We ran DFT (PBEsol) on ordered Cd0.5Hg0.5S in Cm, monoclinic (-1% uniaxial strain along [100]) (remark: doubtful: the gap is so narrow that the bands may be inverted) and found that its me* is 0.04 mₑ.

We ran DFT (PBE) on LaY3Al8 in C2/m, monoclinic and found that its average DOS within approximately ±0.4 eV of the Fermi level is 0.514 states/eV per atom and its energy relative to the ordered P-4m2 structure is -4.450 meV per atom.

When NbVO5 in Cm, monoclinic is calculated with hybrid DFT (HSE06), the calculated lowest direct bandgap is 3.397 eV.

When TaNbB2 in Amm2 (+1.5% shear strain between [001] and [100]) is calculated with AM05, the average DOS within approximately ±0.2 eV of the Fermi level is 0.220 states/eV per atom and the average vF is 6.146 10⁵ m/s.

When SnZnSeTe in P3m1, trigonal is calculated with DFT (PBE), the me* is 0.33 mₑ.

We ran MACE-MPA-0 (machine-learned potential) on ordered RuGe0.5Si0.5 in P2_1/m, monoclinic and found that its average volume per atom is 14.4 Å^3/atom.

When Ag5In4Sn in Cm, monoclinic (-1% biaxial strain in the (010) plane) is calculated with PET-MAD-S 1.6 (machine-learned potential), the E_strained − E_unstrained is 0.760 meV per atom and the average in-plane normal stress (+ tensile, − compressive) is -0.562 GPa.

When Cs2PtC2 in P-3m1, trigonal is calculated with GW (G0W0 from PBE), the calculated band-gap energy is 1.68 eV.